Crystal & System & Theory & Remark & Result \\
\hline
methylated amorphous SiO2 (a model of SiOCH), with 2.8 Si-CH3 and 1.4 OH per nm² & reaction O-H* + Ru(cymene)(chd) → O-Ru(chd)(cymene·H)* (Ru(cymene)(chd) = (1,3-cyclohexadiene)(p-cymene)ruthenium) at a full inhibitor layer of (dimethylamino)trimethylsilane (bound by SiMe3(NMe2) + H* → SiC3H9* + C2H7N; 0.7 per nm²), 1.45 nm² cell, gas at 10 Pa & transition-state theory on ωB97M-V//r²SCAN+rVV10 & not checked against measurements; an unconfirmed saddle; one patch of a glass that a learned potential made; the product can fall back, so it assumes a further step that takes 1 s; the slab may have a lower form; with estimated vibrations & log10 of the net rate per site in s⁻¹, ignoring competing reactions (150 °C) -24.2; log10 of the net rate per site in s⁻¹, ignoring competing reactions (250 °C) -22.5; log10 of the net rate per site in s⁻¹, ignoring competing reactions (350 °C) -21.5 \\
β-Si3N4(0001) slab carrying 6.0 OH and 6.0 NH surface groups per nm² & reaction O-H* + HfCl4 → O-HfCl3* + HCl at a full inhibitor layer of bis(dimethylamino)dimethylsilane (bound by SiMe2(NMe2)2 + H* → SiC4H12N* + C2H7N; 2.0 per nm²), in-plane cell area 1.50 nm², pressure of the gas 10 Pa & transition-state theory on r²SCAN+rVV10 & not checked against measurements; the slab has a lower form; with estimated vibrations & log10 of the net rate per site in s⁻¹, ignoring competing reactions (150 °C) -7.6; log10 of the net rate per site in s⁻¹, ignoring competing reactions (250 °C) -6.4; log10 of the net rate per site in s⁻¹, ignoring competing reactions (350 °C) -5.5 \\
clean Ru(0001) & reaction Ru(tmm)(CO)3 → C7H5O3Ru* + H* (by C-H scission; Ru(tmm)(CO)3 = tricarbonyl(trimethylenemethane)ruthenium) at a full inhibitor layer of methanethiol (bound by MeSH → CH3S* + ½ H2; 6.3 per nm²), less one molecule per cell,, in-plane cell area 1.57 nm², pressure of the gas 10 Pa & transition-state theory on r²SCAN+rVV10 & not checked against measurements; an unconfirmed saddle; assumes that the H is carried off; other bonds change too; the inhibitors move aside, over an unknown barrier; with estimated vibrations & log10 of the net rate per site in s⁻¹, ignoring competing reactions (150 °C) -1.8; log10 of the net rate per site in s⁻¹, ignoring competing reactions (250 °C) -1.7; log10 of the net rate per site in s⁻¹, ignoring competing reactions (350 °C) -1.6 \\
amorphous Al2O3 with 7.2 OH per nm² & reaction Ru(dmbd)(CO)3 → Ru(dmbd)(CO)2* + CO (Ru(dmbd)(CO)3 = tricarbonyl(2,3-dimethylbutadiene)ruthenium), 1.11 nm² cell, gas at 10 Pa & transition-state theory on HSE06-D3(BJ)//r²SCAN+rVV10 & r2SCAN+rVV10 missed its lab check on sticking probabilities; one patch of a glass that a learned potential made; the slab has a lower form & log10 of the net rate per site in s⁻¹, ignoring competing reactions (150 °C) -9.4; log10 of the net rate per site in s⁻¹, ignoring competing reactions (250 °C) -7.9; log10 of the net rate per site in s⁻¹, ignoring competing reactions (350 °C) -6.9; log10 of the net rate per site in s⁻¹, ignoring competing reactions (450 °C) -6.1 \\
a-HfO2 with an OH site density of 6.7 sites/nm² & reaction [C5H13O2Si]* + Hf(MeCp)2Me(OMe) → Me* + [C5H13O2Si]Hf(MeCp)2(OMe)* (Hf(MeCp)2Me(OMe) = methoxo(methyl)bis(methylcyclopentadienyl)hafnium) at a full inhibitor layer of trimethoxy(propyl)silane (bound by Si(nPr)(OMe)3 + H* → SiC5H13O2* + CH4O; 2.5 per nm²), in-plane cell area 1.19 nm², pressure of the gas 10 Pa & transition-state theory on HSE06-D3(BJ)//r²SCAN+rVV10 & not checked against measurements; from a constrained structure, not a true saddle; one patch of a glass that a learned potential made; the final products' energy is unknown; with estimated vibrations & log10 of the net rate per site in s⁻¹, ignoring competing reactions (150 °C) -35.9; log10 of the net rate per site in s⁻¹, ignoring competing reactions (250 °C) -29.8; log10 of the net rate per site in s⁻¹, ignoring competing reactions (350 °C) -25.7 \\
TiN (100), bare & reaction Ru(chd)(CO)3 → Ru(chd)(CO)2* + CO* (Ru(chd)(CO)3 = tricarbonyl(1,3-cyclohexadiene)ruthenium) at a full inhibitor layer of bis(dimethylamino)dimethylsilane (bound by SiMe2(NMe2)2 → SiC4H12N* + C2H6N*; 1.1 per nm²), less one molecule per cell,, in-plane cell area 1.78 nm², pressure of the gas 10 Pa & transition-state theory on optB88-vdW//r²SCAN+rVV10 & not checked against measurements; no saddle was found; the product can fall back, so it assumes a further step that takes 1 s; the products lie above the transition state; with estimated vibrations & log10 of the net rate per site in s⁻¹, ignoring competing reactions (150 °C) -9.7; log10 of the net rate per site in s⁻¹, ignoring competing reactions (250 °C) -10.8; log10 of the net rate per site in s⁻¹, ignoring competing reactions (350 °C) -11.5 \\
clean W(110) & reaction Mo(NtBu)2(NMe2)2 → Mo(NtBu)2(NMe2)* + NMe2* (Mo(NtBu)2(NMe2)2 = bis(tert-butylimido)bis(dimethylamido)molybdenum) at a full inhibitor layer of pyridine (bound by pyridine → C5H4N* + ½ H2; 4.7 per nm²), in-plane cell area 1.48 nm², pressure of the gas 10 Pa & transition-state theory on optB88-vdW//r²SCAN+rVV10 & not checked against measurements; a structure isn't fully relaxed; from a constrained structure, not a true saddle; the final products' energy is unknown; with estimated vibrations & log10 of the net rate per site in s⁻¹, ignoring competing reactions (150 °C) -85.3; log10 of the net rate per site in s⁻¹, ignoring competing reactions (250 °C) -70.3; log10 of the net rate per site in s⁻¹, ignoring competing reactions (350 °C) -60.0 \\